| crystal | case | functional | remark | result |
|---|---|---|---|---|
| hydroxylated α-cristobalite SiO$_{2}$(101) (single silanols, 4.9 OH/nm²) | band of the Si-O stretch of O bonded to Hf and Si (mixed with the Hf-O stretch of O bonded to Hf and Si; one mode per cell) at the reacting site before the step Hf-O-H* + SiMe3(NMe2) → Hf-O-SiMe3* + HNMe2 (earlier: HfCl4 binds at O-H and loses Cl as HCl, then H2O replaces the grafted group's Cl with OH, releasing HCl (three times)), in-plane cell area of 1.6 nm² | DFT-PBEsol | not checked against measurements | per-cell infrared absorption intensity for light polarized normal to the surface 340 km/mol |
| otherwise H-terminated Si$_{0.75}$Ge$_{0.25}$(001)-(2×1) | band of the Si-Si stretch of SiH3 bonded to Si (mixed with the motion of the slab's own bonds; 2 modes per cell) at the reacting site after the step Si2H6(g) → SiH3* + SiH3* (at the two atoms of one dimer (bare Si and bare Si)), in-plane cell area of 2.4 nm² | DFT-PBEsol | not checked against measurements; the product may have lower forms; rough, from few k-points | infrared band strength per cell, summed over the two in-plane axes 3.5 km/mol |